We ran HSE06@PBE on a (11-20) slab of CdZnS2 (P3m1, trigonal) (6.0 Å slab) and found that its conduction band minimum below the vacuum level is 3.66 eV.

When a (100) slab of Pb3STe2 (I4/mmm, tetragonal) (4.5 Å slab) is calculated with PBEsol, the conduction band minimum below the vacuum level is 3.67 eV.